Simulation summary

* Bi3Mg2As (C2, No. 5), on the lattice of Mg2Sb3As: rVV10 calculated band gap 0.00 eV
* GaAuNi2 (Fm-3m, No. 225): HSE06 hybrid DFT calculated band gap 0.00 eV
* TiLu2O5 (C2/c, No. 15): HSE06 hybrid DFT calculated smallest direct gap 4.886 eV
* GaVTa (Imma, No. 74), +1% biaxial strain in the (100) plane: HSE06 hybrid DFT lowest optical phonon at the zone centre (negative if imaginary) 106.3 cm⁻¹
* Ba4Cd (I4/m): r2SCAN meta-GGA density 4.085 g/cm³, mean distance to the nearest neighbour 3.621 Å, lattice constant a 11.14 Å, lattice constant c 4.333 Å, mean distance from the Cd site to its 8 nearest neighbours 3.621 Å
* Al2Ti6C (P4/mmm, No. 123): HISS calculated band gap 0.00 eV
* ZnHgCd2Se3S (Pmm2, No. 25), -1.2% biaxial strain in the (001) plane: HSE06 hybrid DFT calculated band gap 1.10 eV
* SnSi4C5 (Imm2, No. 44): r2SCAN meta-GGA hole mass (harmonic mean over directions) 0.575 m_e
* AlIr2VY (I-4m2, No. 119): r²SCAN+rVV10 density of states within about 0.2 eV of the Fermi level 1.082 states/eV per atom
* AlGaIn3Sb5 (Cm, No. 8): HSE06 hybrid DFT calculated band gap 0.66 eV
* TlCu4Mg (F-43m, No. 216): WC (remark: without LO-TO splitting) top optical phonon 321 cm⁻¹
* Mn2Zr (I4/mmm, No. 139): PET-OMat-S (machine-learned potential) volume 14.4 Å³ per atom